Compound & Symmetry & Case & Functional & Remark & Result \\
\hline
trigonal YScAlN₃ & P3m1 & +2.4% [11̄00] uniaxial strain, lateral dimensions fixed & LDA & - & strain energy per atom 7.155 meV atom⁻¹; uniaxial tensile stress (negative in compression) 8.708 GPa \\
Cu4Mn4PAs3 & Amm2 & +2% biaxial strain in the (001) plane, other dimensions held & MACE-MPA-0 (machine-learned potential) & not the ground state & strain energy per atom 3.907 meV atom⁻¹; avg. in-plane stress (+ = tension) 2.154 GPa \\
Nb2AsP & Cm & -3% uniaxial strain along [100] & PET-MAD-S 1.6 (machine-learned potential) & - & strain energy per atom 8.535 meV atom⁻¹; uniaxial tensile stress (negative in compression) -5.657 GPa \\
trigonal Cs₂PtC₂ & P3̄m1 & (101̄0) in-plane biaxial strain of -1.5% & r2SCAN & - & strain energy per atom 6.452 meV atom⁻¹; avg. in-plane stress (+ = tension) -2.341 GPa \\
monoclinic ordered Ge₀.₄Si₀.₆ & Cm & (010) in-plane biaxial strain of -2% & Tersoff (force field) & - & strain energy per atom 10.49 meV atom⁻¹; avg. in-plane stress (+ = tension) -4.090 GPa \\
monoclinic Ag₆GeCrS₈ & Pm & (010) in-plane biaxial strain of -2% & PBEsol & - & strain energy per atom 3.975 meV atom⁻¹; avg. in-plane stress (+ = tension) -1.486 GPa \\
rhombohedral Co₃NiSi₈ & R3̄m & (0001) in-plane biaxial strain of +1% & GFN1-xTB (tight binding) & - & strain energy per atom 1.956 meV atom⁻¹; avg. in-plane stress (+ = tension) 2.142 GPa \\
trigonal lanthanum lutetium oxide & P3m1 & (0001) in-plane biaxial strain of -0.8% & LDA & - & strain energy per atom 1.695 meV atom⁻¹; avg. in-plane stress (+ = tension) -2.344 GPa \\
orthorhombic Ti₃Co₂NiSi₃ & Amm2 & +3% [100] uniaxial strain, lateral dimensions fixed & PET-OMat-S (machine-learned potential) & - & strain energy per atom 8.743 meV atom⁻¹; uniaxial tensile stress (negative in compression) 7.082 GPa \\
Mn6AgZnN2 & P4/mmm & +2% uniaxial strain along [110] & SevenNet-0 (machine-learned potential) & - & strain energy per atom 1.276 meV atom⁻¹; uniaxial tensile stress (negative in compression) 1.692 GPa \\
Ag7In3 & P3m1 & +1.6% uniaxial strain along [0001] & PET-MAD-S 1.6 (machine-learned potential) & - & strain energy per atom 0.658 meV atom⁻¹; uniaxial tensile stress (negative in compression) 0.680 GPa \\
trigonal RuNi₂Si₆ & P3̄m1 & applied [112̄0]–[11̄00] shear of +4.5% & PET-OMat-S (machine-learned potential) & - & strain energy per atom 2.483 meV atom⁻¹; shear stress 1.255 GPa \\